crystal, symmetry, theory, E_f [eV/atom], observed
VZrC, R3m, DFT-LDA, -0.49, -
RuTiCN, P3m1, DFT (PBEsol), -0.26, -
ZnMg₂, Fm-3m, DFT (PBEsol), 0.06, -
ZrSiC2, P3m1, PET-OMAD-S (machine-learned potential), 0.01, -
PbSnSr₆O₂, Fm-3m, PBEsol+D3(BJ), -1.79, -
MgGeO₃, R-3c, MACE-MPA-0+D3(BJ) (machine-learned potential), -2.21, MgGeO3 (phase not stated): formation enthalpy -1208.3 kJ/mol (298 K)
Ge₃C, P-4m2, revPBE, 0.58, -
α-MoB₂, P6/mmm, DFT (PBE), -0.29, "formation enthalpy -96.2 kJ/mol (hexagonal, 298 K)"